CH3-functionalized a-SiO2 with 4.1 Si-CH3 sites per nm², surface C atom (bonded to 3 H, and to C of the adsorbate; 0.1 Å above the adsorbate-free surface's top heavy atom) beside reacted hexafluoroacetylacetone (enol) (turned into C6H5F6O2 (with CH3 from the slab, on Si)), θ = 0.69 nm⁻²
functional: PBEsol ΔSCF on r2SCAN+rVV10 geometries
remark: its lab check passed, but had no case like this; one small patch, and a learned potential made the glass; other products may be lower
C 1s binding energy (referenced to the vacuum level of the adsorbate-free surface, calibrated to one measured line): 290.03 eV

adsorbate-free Ru(0001), C atom (in C2H5; bonded to 2 H and C, and to 3 Ru of the surface) of the adsorbed product of the step ZnEt2 → ZnEt* + Et*, θ = 0.99 nm⁻²
functional: PBEsol ΔSCF on r2SCAN+rVV10 geometries
remark: its lab check passed, but had no case like this; the product may have lower forms
binding energy of the C 1s photoemission line (zero at the Fermi level, calibrated using one measured line): 284.53 eV